Simulation summary

Q: What does HSE06+D3(BJ) give for ZrPt2S3Se3 (P3m1)?
A: The calculated smallest valence-to-conduction band gap at the same k-point is 1.204 eV.

Q: What does DFT (PBEsol) give for Sc5InGaN7 (R3m)?
A: The lowest optical phonon frequency at Γ (imaginary shown as negative) is 74.58 1/cm, the average high-frequency dielectric constant is 9.960, the directionally averaged lattice thermal conductivity κL at 300 K is 9.017 W m-1 K-1, the κL (⊥ c, 300 K) is 10.62 W m-1 K-1, the direction-averaged lattice contribution to the thermal conductivity at 300 K with every element isotopically pure is 9.039 W m-1 K-1 and the long-wavelength refractive index n∞ averaged over polarisation directions is 3.156.